At the SCAN+rVV10 level, the (001) face of radium telluride (RaTe) (space group Fm-3m, #225) (10.7 Å thick film) shows an ionization energy of 4.40 eV.